Computed values

LAK on r2SCAN geometries gives an O atom (bonded to 4 In; 3.83 Å from the defect) at interstitial H (charge -1; as a hydroxyl; nearest metals Zn at 2.6 Å, Ga at 2.7 Å, In at 2.7 Å, In at 2.7 Å and Zn at 3.1 Å) in amorphous phase of In-Ga-Zn-O with 2:1:1 cation stoichiometry (remark: such values missed their lab check; a learned potential made the glass; it may ionize in a larger cell; metals trap two of the electrons, and in HSE06 such forms are almost never as stable as charge +1) a ¹⁷O C_Q of -2.04 MHz. r2SCAN ΔSCF on r2SCAN+rVV10 geometries predicts that a C atom (in C4H9AlO; bonded to 2 H and Al) of the adsorbed product of the step O-AlMe(OiPr)* + H → O-Al(OiPr)(CH2)* + H2 (earlier: AlMe2(OiPr) monomer binds at O-H and loses Me as CH4) on α-cristobalite SiO2(101) surface with 4.9 single silanol groups per nm² (at a coverage of 0.61/nm²) (remark: not checked against measurements; the product may have lower forms; about the mean of a spin-split line) has a C 1s core-level shift with respect to C bound to 3 H and Al in gaseous dimethylaluminum isopropoxide of 0.40 eV. r2SCAN ΔSCF on r2SCAN+rVV10 geometries predicts that a surface Al atom (bonded to 3 N, and to Cl of the adsorbate; 0.1 Å below the adsorbate-free surface's top heavy atom; one of 2 alike) beside intact adsorbed Si2Cl6 on bare AlN (10-10) substrate (at a coverage of 1.08/nm²) (remark: its lab check passed, but had no case like this; at best metastable, as a reacted form is lower) has an Al 2p3/2 BE shift from the substrate signal of 0.71 eV, an initial-state part of BE(Al 2p3/2) − BE(substrate Al 2p3/2) of 0.64 eV and a screening component of the substrate-referenced aluminum 2p3/2 binding-energy shift of 0.07 eV. B3LYP-D4/C-PCM gives the third intermediate along the aqueous H3PO4 etching pathway of silicon nitride, modeled as Si-N bond cleavage in the Si(NH2)2(OH)-NHSiH3 cluster (1 further explicit water, etchant at 1 mol/L, associative path; at this point: adduct) a Si–N(leaving group) distance of 1.951 angstrom.